Computed values

DFT (PBEsol) predicts that HfV5N6 (P-6m2, No. 187) has a calculated Eg of 0.0 eV.

DFT (r2SCAN) predicts that La3Si2F (P-4m2, No. 115) has a calculated Eg of 0.0 eV.

GW (G0W0 from PBEsol) predicts that ZrSiO4 (P-4m2, No. 115) has a calculated Eg of 3.6 eV. Measurements on ZrSiO4 (body-centred tetragonal, I41/amd) find a band gap of 6.5 eV (approximate).

PBE+D4 gives B3 MgTe a calculated Eg of 2.2 eV. As measured, MgTe (F-43m) has a band gap of 3.4 eV (zincblende, direct, low temperature).